Calculated properties

Within r2SCAN+rVV10, lead-doped HfO2, monoclinic P21/c polymorph, 9.38% cation-site substitution, 4.69% of O sites vacant as compensation (stress-free, Hf29Pb3O61 SQS supercell, one configuration) (remark: not checked against measurements) is found to have an isotropic aggregate bulk modulus, (K_V + K_R)/2 of 148 GPa and a G_H of 86 GPa.
P42/nmc tetragonal Hf0.5Zr0.5O2 containing 9.38% aluminum and 9.38% phosphorus on the metal sites (stress-free, Hf13Zr13Al3P3O64 SQS supercell, one configuration) was studied in r2SCAN+rVV10 (remark: not checked against measurements; the tetragonal cell is distorted, and is tetragonal only on average), where its isotropic aggregate bulk modulus, (K_V + K_R)/2 equals 207 GPa and its G_H equals 66 GPa.
Within r2SCAN+rVV10, P21/c-phase Hf0.5Zr0.5O2 with 12.5% of cation sites Al, 6.25% of cation sites Ge and 3.12% of O sites vacant to compensate charge (stress-free, Hf13Zr13Al4Ge2O62 SQS supercell, one configuration) (remark: not checked against measurements) is found to have an isotropic aggregate bulk modulus, (K_V + K_R)/2 of 180 GPa and a G_H of 78 GPa.
polar orthorhombic Hf0.5Zr0.5O2 (space group 29) with a cation-site Te fraction of 3.12% (stress-free, Zr16Hf15TeO64 SQS supercell, one configuration) was studied in r2SCAN+rVV10 (remark: not checked against measurements), where its isotropic aggregate bulk modulus, (K_V + K_R)/2 equals 216 GPa and its G_H equals 113 GPa.
Within r2SCAN+rVV10, polar orthorhombic (space group No. 29) ZrO2 co-substituted with La (3.12% of cation sites) and Ga (3.12% of cation sites) plus compensating O-site vacancies (1.56% of O sites) (stress-free, Zr30LaGaO63 SQS supercell, one configuration) (remark: not checked against measurements) is found to have an isotropic aggregate bulk modulus, (K_V + K_R)/2 of 188 GPa and a G_H of 100 GPa.
Within DFT-PBEsol, polar orthorhombic ZrO2 (space group 29) with a cation-site Ge fraction of 3.12% (stress-free, Zr31GeO64 SQS supercell, one configuration) (remark: not checked against measurements) is found to have an isotropic aggregate bulk modulus, (K_V + K_R)/2 of 199 GPa and a G_H of 98 GPa.
polar orthorhombic (Pca21) HfO2 with La on 6.25% of the cation sites, compensating vacancies on 1.56% of the O sites and uncompensated vacancies on 1.56% of the O sites (stress-free, one quasi-random Hf30La2O62 cell) was studied in r2SCAN+rVV10 (remark: not checked against measurements), where its isotropic aggregate bulk modulus, (K_V + K_R)/2 equals 207 GPa and its G_H equals 107 GPa.
Within r2SCAN+rVV10, HfO2:(Ga,Ta) in the polar Pca2₁ phase, on 12.5% and 12.5% of cation sites respectively (stress-free, Hf24Ga4Ta4O64 SQS supercell, one configuration) (remark: not checked against measurements; uncertain, as one strain is very soft) is found to have an isotropic aggregate bulk modulus, (K_V + K_R)/2 of 175 GPa and a G_H of 99 GPa.
Hf0.5Zr0.5O2:(Y,Ta) in the polar Pca2₁ phase, on 12.5% and 12.5% of cation sites respectively (stress-free, Hf12Zr12Y4Ta4O64 SQS supercell, one configuration) was studied in DFT (LDA) (remark: not checked against measurements), where its isotropic aggregate bulk modulus, (K_V + K_R)/2 equals 220 GPa and its G_H equals 109 GPa.
Within DFT-PBEsol, polar orthorhombic Hf0.5Zr0.5O2 (space group 29) with a cation-site C fraction of 6.25% (stress-free, Hf15Zr15C2O64 SQS supercell, one configuration) (remark: not checked against measurements) is found to have an isotropic aggregate bulk modulus, (K_V + K_R)/2 of 197 GPa and a G_H of 93 GPa.
polar orthorhombic (Pca21) ZrO2 with Pb on 6.25% of the cation sites and compensating vacancies on 3.12% of the O sites (stress-free, one quasi-random Zr30Pb2O62 cell) was studied in DFT-PBEsol (remark: not checked against measurements), where its isotropic aggregate bulk modulus, (K_V + K_R)/2 equals 177 GPa and its G_H equals 90 GPa.
ZrO2:(Sc,V) in the polar Pca2₁ phase, on 3.12% and 3.12% of cation sites respectively (stress-free, Zr30ScVO64 SQS supercell, one configuration) was studied in r2SCAN+rVV10 (remark: not checked against measurements), where its isotropic aggregate bulk modulus, (K_V + K_R)/2 equals 195 GPa and its G_H equals 100 GPa.
Within DFT-r2SCAN, polar orthorhombic (Pca21) HfO2 with Mn on 3.12% of the cation sites and compensating vacancies on 1.56% of the O sites (stress-free, Hf31MnO63 SQS supercell, one configuration) (remark: not checked against measurements) is found to have an isotropic aggregate bulk modulus, (K_V + K_R)/2 of 215 GPa and a G_H of 110 GPa.
Within r2SCAN+rVV10, HfO2:(In,Nb) in the polar Pca2₁ phase, on 3.12% and 3.12% of cation sites respectively (stress-free, Hf30InNbO64 SQS supercell, one configuration) (remark: not checked against measurements) is found to have an isotropic aggregate bulk modulus, (K_V + K_R)/2 of 224 GPa and a G_H of 119 GPa.
polar orthorhombic (Pca2_1) Hf0.5Zr0.5O2, La on 6.25% of cation sites, compensating O vacancies on 1.56% of O sites, uncompensated O vacancies on 1.56% of O sites (stress-free, Hf15Zr15La2O62 SQS supercell, one configuration) was studied in r2SCAN+rVV10 (remark: not checked against measurements; the gap is narrow, which makes responses unsure), where its isotropic aggregate bulk modulus, (K_V + K_R)/2 equals 201 GPa and its G_H equals 102 GPa.
polar orthorhombic (Pca21) ZrO2 with Pr on 6.25% of the cation sites and compensating vacancies on 1.56% of the O sites (stress-free, Zr30Pr2O63 SQS supercell, one configuration) was studied in DFT-HSE06 (remark: not checked against measurements), where its isotropic aggregate bulk modulus, (K_V + K_R)/2 equals 193 GPa and its G_H equals 96 GPa.